Formula  System  Functional  Wiberg bond order from Fe to the ligand's O  Lowest Wiberg bond order from Fe to water  Highest Wiberg bond order from Fe to water
aqueous [Fe(H2PO2)(H2O)5]²⁺ ion  octahedral, sextet, ligand bound by 1 O; ligand, in any protonation state: hypophosphite  ωB97M-V/SMD//B3LYP-D4 with no outer waters  0.49  0.21  0.27